hybrid DFT (HSE06) gives substitutional defect Au_W in an unsupported 2H-WSe$_2$ sheet one monolayer thick (remark: a lower bound, as the guest's own compounds aren't counted; not checked against measurements) a formation energy of the neutral defect, W-rich, relative to face-centred cubic Au of 5.86 eV and a formation energy of the neutral defect, Se-rich, relative to face-centred cubic Au of 3.91 eV.
r²SCAN+rVV10 gives Si on Se's site in free-standing monolayer InSe (remark: not checked against measurements) a formation energy when neutral (from diamond-structure Si and solid Se) of 3.30 eV.
hybrid DFT (HSE06) gives the cross-layer V_Te–N_Te complex in freestanding single-layer 2H-MoTe$_2$ (remark: not checked against measurements) a ΔH$_f$(q = 0) vs N$_2$ gas and solid Te of 2.42 eV.
hybrid DFT (HSE06) predicts that the In-on-B substitutional defect paired with a neighbouring H adatom in unsupported monolayer h-BN (remark: depends on the cell's size; not checked against measurements) has a formation energy when neutral (from solid In, H2 gas and α-B) of 5.56 eV.
r²SCAN+rVV10 predicts that substitutional defect Ga_S in an unsupported 2H-WS$_2$ sheet one monolayer thick (remark: a lower bound, as the guest's own compounds aren't counted; not checked against measurements) has a ΔH$_f$(q = 0), W-rich, Ga referenced to its elemental solid of 2.57 eV and a ΔH$_f$(q = 0), S-rich, Ga referenced to its elemental solid of 3.85 eV.
rev-vdW-DF2 predicts that Pd on Mo's site in free-standing monolayer 2H-MoSe2 (remark: not checked against measurements) has an E$_{form}$ (neutral, vs. fcc Pd and bcc Mo) of 3.94 eV.
hybrid DFT (HSE06) gives substitutional defect W_S in an unsupported 2H-MoS$_2$ sheet one monolayer thick (remark: a lower bound, as the guest's own compounds aren't counted; not checked against measurements) a formation energy at q = 0 under molybdenum-rich conditions with body-centered cubic tungsten as the W source of 4.98 eV and a formation energy at q = 0 under sulfur-rich conditions with body-centered cubic tungsten as the W source of 6.44 eV.